DFT results

WTaSe4 (space group P2/m)
functional: r2SCAN+rVV10
DOS within ~0.2 eV of E_F: 0.482 states/eV per atom

Ga2AlSb3 (space group I-4m2)
functional: PBEsol
volume per atom: 28.8 Å3/atom